Task: estimate the DFT (LDA) result for Mo substituting for Ge in Ni2Ge in P63/mmc (25% Mo).
Answer: DOS near E_F (about ±0.4 eV) 0.722 states/eV per atom

Q: What does DFT-r2SCAN give for a substitutional palladium dopant in bcc Fe in Im-3m (6.25% Pd)?
A: The DOS near E_F (about ±0.4 eV) is 0.666 states/eV per atom, the spin polarization near the Fermi level is -60.21 %, the total spin magnetic moment of the cell is 41.02 μ_B and the largest on-site spin moment is 2.897 μ_B.